Calculated properties

At the DFT-HSE06 level, Na4P4O12·4H2O in P-1 shows a calculated band gap of 7.12 eV. According to DFT-HSE06, ordered Ba2.5Sr2.5Bi3 in Amm2, orthorhombic has a calculated band gap of 0.00 eV.